Simulation summary

DFT (PBEsol) predicts that La₆TeS₁₂ in R3̄, rhombohedral has an elastic constant C44 of 12.32 GPa, a νH of 0.390, an aggregate compressional wave velocity VP of 4.199 km s⁻¹, a shear sound speed (polycrystalline) of 1.786 km s⁻¹ and a Debye temperature from elastic constants of 202.3 K.

PET-OMAD-S (machine-learned potential) predicts that chalcopyrite MgSiAs2 in I-42d has an elastic constant C44 of 37.88 GPa, a νH of 0.323, an aggregate compressional wave velocity VP of 5.059 km s⁻¹, a shear sound speed (polycrystalline) of 2.587 km s⁻¹ and a Debye temperature from elastic constants of 301.7 K.

MACE-MPA-0 (machine-learned potential) predicts that BaLiSn in P6₃/mmc, hexagonal has an elastic constant C44 of 16.22 GPa, a νH of 0.099, an aggregate compressional wave velocity VP of 2.562 km s⁻¹, a shear sound speed (polycrystalline) of 1.709 km s⁻¹ and a Debye temperature from elastic constants of 171.9 K.

HSE06 hybrid DFT predicts that V₃Mo in P4/mmm, tetragonal has an elastic constant C44 of -93.22 GPa.